Within HSE06, ε-vanadyl phosphate [Cc] is found to have a calculated energy gap of 3.3 eV.